Simulation summary

Calculations on tetragonal AgTlSe2 (I-42d) with PBEsol yield a volumetric mass density of 6.871 g/cm3, a mean nearest-neighbour distance of 2.619 Å, a unit cell dimension a of 6.096 Å, a unit-cell parameter c of 12.23 Å and an avg. NN distance at the Ag site (4 neighbors) of 2.594 Å.